Task: estimate the r2SCAN+rVV10 result for Ba3PdAs2 (Pnma).
Answer: heat of formation -1.19 eV atom⁻¹

Q: What does DFT-r2SCAN give for Fe2Sc3B2N3 (I4/mmm)?
A: The imaginary part of the interband dielectric function at 0.5 eV is 6.5, the imaginary part of the interband dielectric function at 0.75 eV is 33, the imaginary part of the interband dielectric function at 1 eV is 15, the imaginary part of the interband dielectric function at 1.25 eV is 8.6, the imaginary part of the interband dielectric function at 1.5 eV is 7.2 and the imaginary part of the interband dielectric function at 2 eV is 10.

Task: estimate the DFT-r2SCAN result for V7Co6 (R-3m).
Answer: heat of formation -0.08 eV atom⁻¹

Q: What does DFT-r2SCAN give for MnAu3 (Pmmn)?
A: The density of states at the Fermi energy is 0.36 per eV per atom.

Q: What does DFT-r2SCAN give for Ti2NbMo (Cmcm)?
A: The first-neighbor distance r(Ti–Mo) is 2.63 Å and the first-neighbor distance r(Nb–Mo) is 2.84 Å.

Q: What does DFT-r2SCAN give for Zr3CoIr (C2/m)?
A: The worst-axis ρ0λ is 22.4 ×10⁻¹⁶ Ω m² and the transport spin polarization Pt is 5 %.

Q: What does DFT-r2SCAN give for La2Co2Al2C (C2/m)?
A: The elastic stiffness C44 is 42.3 GPa, the elastic stiffness C55 is 26.1 GPa, the elastic stiffness C66 is 39.3 GPa, the elastic stiffness C15 is -6.0 GPa, the elastic stiffness C25 is 0.1 GPa and the elastic stiffness C35 is -20.1 GPa.

Task: estimate the DFT-r2SCAN result for Ca10Si3O12(SO4)3F2 (P-6).
Answer: theoretical minimum direct energy gap 5.32 eV

Q: What does r2SCAN+rVV10 give for CuC6H8O4·2H2O (P-1)?
A: The E_VBM − E_VBM(opposite spin) is 0.37 eV and the energy of the other spin channel's band edge above the conduction band minimum is 3.08 eV.

Q: What does r2SCAN+U give for K2NpPuBr8 (P-1)?
A: The first-neighbor distance r(Pu–Br) is 2.82 Å, the first-neighbor distance r(Np–Br) is 2.85 Å and the first-neighbor distance r(K–Br) is 3.20 Å.

Task: estimate the r2SCAN+rVV10 result for C9H9ClCuN5 (P-1).
Answer: Vzz(Cu) 4.91 ×10²¹ V/m², ηQ(Cu) 0.68, abs(CQ) for Cu 26.1 MHz, highest NQR transition frequency for Cu 14.0 MHz, Vzz(Cl) 9.23 ×10²¹ V/m² and ηQ(Cl) 0.20

Q: What does r2SCAN+U give for Rb3Mn2SnF9 (P-3m1)?
A: The Sn 5p orbital occupancy per atom is 0.7, the centre of gravity of the occupied Sn 5p states with respect to the top of the valence band is -5.67 eV, the F 2p orbital occupancy per atom is 5.7 and the centre of gravity of the occupied F 2p states with respect to the top of the valence band is -4.64 eV.

Q: What does DFT-r2SCAN give for CrPd12Sn3 (P4/mmm)?
A: The average volume of chromium atoms by Bader partitioning is 11.0 Å^3, the average volume of palladium atoms by Bader partitioning is 16.2 Å^3 and the average volume of tin atoms by Bader partitioning is 15.4 Å^3.

Task: estimate the DFT-r2SCAN result for Rb3Dy2HoO6 (C2/m).
Answer: electron effective mass along a 0.56 mₑ, electron effective mass along b 0.56 mₑ and electron effective mass perpendicular to the ab plane 0.64 mₑ

Task: estimate the DFT-HSE06 result for Na2CeO3 (C2/m).
Answer: theoretical minimum direct energy gap 4.34 eV and theoretical E_gap with SO coupling 4.26 eV

Q: What does DFT-r2SCAN give for CaBi2O5 (Cmcm)?
A: The mean atoms-in-molecules (AIM) charge on Ca is 1.62 e, the mean atoms-in-molecules (AIM) charge on Bi is 2.21 e and the mean atoms-in-molecules (AIM) charge on O is -1.21 e.